Calculated properties

At the PBEsol level, SnPb2CGe2 in I-4m2 shows a bulk modulus of 56 GPa.